First-principles data

We ran PBEsol ΔSCF on r2SCAN+rVV10 geometries on a W atom (in Cl4W; bonded to 4 Cl, and to 2 O of the surface) of the adsorbed product of the step O-H* + WCl5 → O-WCl4* + HCl on monoclinic HfO2(-111) hydroxylated to 2.3 bridged and 2.3 terminal OH groups/nm² (coverage 0.76 × 10¹⁴ cm⁻²) (remark: not checked against measurements; the product may have lower forms; about the mean of a spin-split line; less sure for a transition metal in a compound) and found that its W 4f7/2 BE shift from W with 6 bonded F neighbors in WF6 vapor is -6.00 eV. We ran HSE06 ΔSCF on r2SCAN+rVV10 geometries on a W atom (in F5W; bonded to 5 F, and to Si of the surface) of the adsorbed product of the step Si-H* + WF6 → Si-WF5* + HF on Si0.5Ge0.5(100)-(2×1), with one H on each dimer atom (coverage 0.82 per nm²) (remark: not checked against measurements; one random arrangement of the alloy; the product may have lower forms; less sure, as electrons probably drifted into a level that the hole pulls down; less sure for a transition metal in a compound) and found that its W 4f7/2 BE shift from W with 6 bonded F neighbors in WF6 vapor is -6.03 eV. We ran PBEsol ΔSCF on r2SCAN+rVV10 geometries on a W atom (in Cl3W; bonded to 3 Cl, and to 3 O of the surface) of the adsorbed product of the step O-H* + O-WCl4* → (O)2WCl3* + HCl (earlier: WCl5 binds at O-H and loses Cl as HCl) on hydroxyl-terminated α-Al2O3(0001) at a bridging OH coverage of 15.3 nm⁻² (coverage 0.73 × 10¹⁴ cm⁻²) (remark: not checked against measurements; the product may have lower forms; less sure, as electrons probably drifted into a level that the hole pulls down; about the mean of a spin-split line; less sure for a transition metal in a compound) and found that its W 4f7/2 BE shift from W with 6 bonded F neighbors in WF6 vapor is -7.10 eV.